Simulation summary

[DFT-r2SCAN] Ni₂₇ZnSi₂₆(100) surface (space group Pm3̄m, no. 221), NM calculation: E_surf = 0.8 J m-2
[r²SCAN+rVV10] BaSnS3 (space group Pnma), (111) surface: E_surf = 0.6 J m-2
[r²SCAN+rVV10] BaMg2 (space group P63/mmc), (0001) surface: E_surf = 0.7 J m-2
[DFT-PBEsol] SrGaSn(101̄3) surface (space group P6₃/mmc, no. 194): E_surf = 0.7 J m-2
[DFT-r2SCAN] ScHf₆N₈(100) surface (space group Fm3̄m, no. 225): E_surf = 1.6 J m-2
[DFT-r2SCAN] Zn2Ni3SbO8 (space group R-3m), (02-21) surface: E_surf = 1.5 J m-2
[DFT-r2SCAN] MnFe (space group Pmma), (012) surface (remark: perhaps lowered by a distortion): E_surf = 1.8 J m-2
[r²SCAN+rVV10] ordered W₀.₁₂₅Mo₀.₈₇₅F₆(211) surface (space group Im3̄m, no. 229): E_surf = 0.0 J m-2
[DFT-r2SCAN] HfSi2O6 (space group P42/mnm), (001) surface: E_surf = 0.5 J m-2
[DFT-r2SCAN] Th2MgGa2 (space group P4/mbm), (100) surface: E_surf = 1.4 J m-2
[r²SCAN+D4] Er4C2O (space group R-3m), (0001) surface: E_surf = 0.9 J m-2
[DFT-r2SCAN] Ga4SiO8 (space group C2/m), (71-1) surface: E_surf = 1.2 J m-2